Calculated properties

Within dielectric-dependent range-separated hybrid r2SCAN, an adatom of Pt on free-standing monolayer 1T-PtS2 (remark: such values missed their lab check) is found to have a trap level E_t − E_v (1+/0) of 0.83 eV, a trap depth E_c − E_t (1+/0) of 2.33 eV, a CTL (+1/0) w.r.t. vacuum of -6.44 eV, a trap level E_t − E_v (0/1-) of 2.69 eV, a trap depth E_c − E_t (0/1-) of 0.47 eV and a CTL (0/-1) w.r.t. vacuum of -4.57 eV.

Within HSE06+D3(BJ), W_Hf near the a-HfO₂/monolayer WSe₂ interface (distance to interface 1 = 5.9 Å, in a-HfO₂, O coordination number 7) (remark: one site in one model) is found to have a net spin polarization N↑ − N↓ in charge state -1 of 1 μB, a closest-neighbor bond length of the W atom, to O, charge state -1 of 2.064 Å, an IAO-based partial atomic charge on W at total charge -1 of 1.32 e and a largest Hirshfeld atomic magnetic moment, on W, in charge state -1 of 0.85 μB.

Within HSE06 on r2SCAN geometries, a Zn atom (bonded to 3 O; 1.88 Å from the defect) at an O vacancy (charge +2; the missing O was bonded to 4 Zn; nearest metals Zn at 1.5 Å, Zn at 1.9 Å, Zn at 2.8 Å, Zn at 2.9 Å and Zn at 3.0 Å) in amorphous In-Zn oxide (In:Zn = 1:3) (remark: such values missed their lab check; a learned potential made the glass; includes a lasting rearrangement of the glass) is found to have a ⁶⁷Zn NQCC (C_Q) of 47.0 MHz.

Within rev-vdW-DF2, the surface reaction SiBrI₂(ads) → SiI₂(ads) + Br(ads) on ScSi(010) with mixed Sc/Si termination (c < a < b) (remark: the saddle is mainly another motion than the bond's breaking; a reactant or product has no intact minimum; further bonds break past the saddle) is found to have a Br–Si distance in the transition state, breaking bond of 2.32 Å, a magnitude of the TS imaginary frequency with the slab atoms held fixed of 29 cm^-1, a net QTAIM charge on the adsorbate in the transition state of -1.16 e and a ZPE correction to the forward barrier of 0.00 eV.

Within r2SCAN+rVV10, a shorted MFM stack of RuAl(110)/o-Hf₀.₅Zr₀.₅O₂(001) (Pca21)/RuAl(110) (8 cation planes thick, ordered alloy, CsCl-type RuAl strained to fit the film, abrupt single-domain model, polarization counted from cubic fluorite, with 1/2 O removed and 1/2 N added for each outermost cation at its top interface, polarized away from the top interface) (remark: not checked against measurements; includes any change in the interface's reconstruction) is found to have an energy change from the stoichiometric interface (relative to O2 and N2 at 0 K, uncorrected) of 2.48 eV per O replaced.

Zn-on-Al substitutional defect near the amorphous Al₂O₃/amorphous InGa₃Zn₂O₈ heterointerface (distance to interface 1 = 1.5 Å, in a-Al₂O₃, O coordination number 4) was studied in hybrid DFT (HSE06) (remark: one site in one model), where its net spin polarization N↑ − N↓ in charge state -1 equals 0.00 μB, its closest-neighbor bond length of the Zn atom, to O, charge state -1 equals 1.913 Å and its IAO-based partial atomic charge on Zn at total charge -1 equals 1.56 e.

Within RPBE//rev-vdW-DF2, Al(CH₃)₂ adsorbed on the Al/Ni-terminated (110) surface of NiAl precovered with 2.4 dmap per nm² (1.64 nm² cell, dmap: 1-dimethylamino-2-propoxide) (remark: the same calculation in rev-vdW-DF2 missed its lab check on clean surfaces; the layer rearranges into a higher form than its reference, and a lower one may exist; the layer has a lower arrangement that the search missed; the clean surface's cell may differ in width) is found to have a weakening of adsorption relative to the clean surface (positive if weaker) of -0.05 eV.

a single Mn atom adsorbed on Hf(0001) was studied in transition-state theory on r2SCAN+rVV10 with PBEsol's prefactor (remark: this method missed its lab check on barriers; the adatom is metastable, as it's lower once it enters or rearranges the surface; the slab's magnetism may be an artefact; only a scale, as the barrier is under 3 kT), where its rate constant k_hop(250 °C) per path, easiest direction equals 1.1e+11 s⁻¹ and its rate constant k_hop(400 °C) per path, easiest direction equals 2.1e+11 s⁻¹.

Within RPBE//rev-vdW-DF2, (CH₃)₃CNH₂* → CH₃C(CH₂)(CH₃)NH₂* + H* on Ru(0001) precovered with 2.9 CH₂CHCH₂/nm² (periodic surface cell of 1.02 square nanometres) is found to have a ΔE_TS relative to the clean surface (gas-phase reference for both) of 1.13 eV.

Within r2SCAN+rVV10, (Ca, Si)-codoped w-GaN with Ca on 16.7% and Si on 16.7% of cation sites (biaxially strained (0%) (0001) film, single Ga₃₂Ca₈Si₈N₄₈ SQS, coherent polarization reversal through the layered hexagonal phase) is found to have a mean anion travel with respect to the cation sublattice of 1.248 Å and a mean effective charge of an anion over its switching displacement of -3.00 e.

Cu on Ga's site at the Ga core of the Lomer edge dislocation in GaAs (F-43m) (Burgers vector 1/2⟨110⟩, line along ⟨110⟩, glide plane (001), core structure: 5/7 ring, one defect per 16.0 Å of line) was studied in DFT (r2SCAN) (remark: not checked against measurements; includes the potential of a charged line, which depends on the cell; the crystal between the cell's cores is strongly sheared), where its core-site defect level (0/-1) above bulk E_v equals 0.34 eV.

Within r2SCAN+rVV10, the reaction In-O + HF → In-F + H-O of one molecule with one In-O bond in amorphous InGaZnO4 (at one 2.26 Å bond picked as typical, with the attacked In bonded to 6 O, and the leaving O to 2 Zn and 2 In at angles of 90°, 99° and 132° to the bond) (remark: a learned potential made the glass; the molecule falls apart with no barrier) is found to have a theoretical E_g (supercell, Γ, product state) of 1.50 eV.

A N_O-Sr_Hf pair in ferroelectric orthorhombic hafnium dioxide (lowest-energy structure taken separately for each charge) was studied in DFT (r2SCAN) (remark: not checked against measurements), where its lowest diagonal component of the elastic dipole tensor in its principal axes, for charge state +1 and a Fermi level at the valence band edge (positive if it swells the crystal) equals 18.1 eV, its elastic dipole P_mid (intermediate eigenvalue, positive for outward expansion of the crystal), charge +1, E_F = VBM equals 25.3 eV and its elastic dipole tensor, max. principal value (q = +1, E_F at VBM, > 0 for expansion) equals 35.1 eV.

Within r2SCAN-D4//ωB97X-D3(BJ), gaseous AsMe2(tBu) (name: (tert-butyl)dimethylarsine) (remark: this method's mean absolute error is over its lab check's limit) is found to have an IP_vert of 8.10 eV.

Pd on Zr's site in monoclinic ZrO2 (P21/c) (charge +1, spin 1/2, about C1 symmetry, nucleus: O with 1 Pd at 1.97 Å and 3 Zr at 2.18 to 2.32 Å, 3.97 Å from the atom with the most spin) was studied in DD-PBE0 on HSE06 geometries (remark: a lower, rearranged state exists), where its ¹⁷O A_iso equals 3.96 MHz, its ¹⁷O dipolar hyperfine coupling T (A∥ = a_iso + 2T) equals 2.93 MHz, its ¹⁷O C_Q equals -7.16 MHz and its net unpaired spin inside the atomic Voronoi polyhedron equals -0.007 electrons.

The reaction PH3(g) + Cl* → PH2* + HCl(g) (exchange with a surface group; the molecule's H atom bonds to the surface group's Cl atom, and the rest of the molecule stays on the surface) at a surface Ga atom on otherwise clean GaSb(110) surface (H bonded to a neighbouring Sb, A = 1.58 nm² per cell) was studied in transition-state theory on RPBE//r2SCAN+rVV10 (remark: not checked against measurements; the products lie above the transition state; the saddle may be that of another motion), where its log10 of the reaction rate per free site in s⁻¹ from the gas at 1 Torr and 400 °C equals -2.8, its log10 of the reaction rate per free site in s⁻¹ from the gas at 1 Torr and 550 °C equals -1.6, its log10 of the reaction rate per free site in s⁻¹ from the gas at 1 Torr and 700 °C equals -0.8, its lg(k/s⁻¹), adsorbed state → TS, at 400 °C equals 5.9 and its lg(k/s⁻¹), adsorbed state → TS, at 550 °C equals 7.3.

The etch step (*N)2(*NH)SiH + HCl(g) → (*N)(*NH)SiHCl + *NH (HCl breaking the Si-N back bond (to *N)) on β-Si3N4(0001) with 6.0 Si-H and 6.0 NH per nm² (1.50 nm² cell) was studied in rev-vdW-DF2//r2SCAN+rVV10 (remark: not checked against measurements), where its adsorption energy E_ads before reaction (negative = exothermic) equals -0.34 eV, its energy of the product state with respect to the non-interacting reactants equals 0.78 eV and its product energy relative to the separated reactants at the best site found equals 0.06 eV.

A Zn atom (bonded to 4 O and 1 H; to 5 O without the defect; 2.21 Å from the defect) at an O vacancy holding two H (charge +2; as one H on metal and a hydroxyl; the missing O was bonded to 2 In and 2 Zn; nearest metals Zn at 2.2 Å, In at 2.2 Å, Zn at 2.3 Å, In at 2.6 Å and In at 2.9 Å) in amorphous In-Zn oxide (In:Zn = 2:1) was studied in LAK on r2SCAN geometries (remark: such values missed their lab check; a learned potential made the glass; includes a lasting rearrangement of the glass), where its ⁶⁷Zn NQCC (C_Q) equals 18.2 MHz.

titanium monoaluminide (P4/mmm, tetragonal) (L1_0 structure, equibiaxial tension in the (110) plane, stress-free along the normal) was studied in DFT (r2SCAN) (remark: past the first instability in r2SCAN), where its elastic strain energy per atom under a biaxial strain of 6% equals 77.9 meV/atom, its elastic strain energy per atom under a biaxial strain of 8% equals 133.6 meV/atom, its elastic strain energy per atom under a biaxial strain of 10% equals 201.0 meV/atom, its elastic strain energy per atom under a biaxial strain of 12% equals 278.4 meV/atom, its elastic strain energy per atom under a biaxial strain of 14% equals 363.8 meV/atom and its elastic strain energy per atom under a biaxial strain of 16% equals 455.4 meV/atom.

A Ga_Al-V_O pair in theta-aluminium oxide (charge +1, spin 1/2, on the Al site with 4 O at a mean 1.77 Å and the O site with 3 Al at a mean 1.83 Å, about Cs symmetry, nucleus: O with 3 Al at 1.75 to 1.89 Å, 3.12 Å from the atom with the most spin, mean of 2 alike) was studied in PBEsol on HSE06 geometries (remark: this charge is never the stable one), where its ¹⁷O A_iso equals -8.70 MHz, its ¹⁷O dipolar hyperfine coupling T (A∥ = a_iso + 2T) equals -2.84 MHz, its ¹⁷O C_Q equals 2.49 MHz and its net unpaired spin inside the atomic Voronoi polyhedron equals 0.026 electrons.

A surface O atom (bonded to 2 Ga, and to Al of the adsorbate; level with the adsorbate-free surface's top heavy atom) beside reacted AlCl3 (split into AlCl2 (on Ga and O) and Cl (on Ga)) on bare β-Ga2O3(010) (coverage 0.73 per nm²) was studied in r2SCAN on r2SCAN+rVV10 geometries (remark: the surface is metastable, as it has a lower form; other products may be lower), where its ground-state QTAIM charge of O equals -1.44 e and its final-state Bader charge of O, including the core-hole charge equals -0.85 e.

La:HfO₂ (polar Pca2_1, 12.5% cation substitution, adjacent cation planes ⊥ a filled in sequence, compensating vacancies on 3.12% of O sites) (uniform P → −P switching, O through the cation planes via Pbcm, unstressed Hf₂₈La₄O₆₂ cell) was studied in DFT-PBEsol (remark: the same calculation in r2SCAN+rVV10 missed its lab check; includes an atom's hop to another site; real films switch at far lower fields), where its theoretical intrinsic coercivity from the steepest slope of the polarization-reversal path, forward equals 18.9 MV/cm and its theoretical intrinsic coercivity from the steepest slope of the polarization-reversal path, backward equals 19.0 MV/cm.

Within r2SCAN+rVV10//rev-vdW-DF2, AlH(CH₃)₂* → Al(CH₃)₂* + H* on Al/Sc-terminated Al₃Sc(111) with 4.3 preadsorbed N(CH₃)₂ per nm² (periodic surface cell of 1.16 square nanometres) (remark: the same calculation in rev-vdW-DF2 missed its lab check on clean surfaces' barriers; any barrier to entering the layer is left out) is found to have an apparent activation energy relative to the gas-phase reactant of -1.53 eV.

the aqueous conversion of [CuF4(H2O)2]⁻ (octahedral, triplet) to [CuF4]⁻ (square planar, singlet) (balanced with H2O(l)) was studied in LC-ωPBE-D3(BJ)/SMD//B3LYP-D4 with no outer waters (remark: not checked against measurements), where its change in standard Gibbs free energy at 25 °C equals -23.4 kJ mol⁻¹.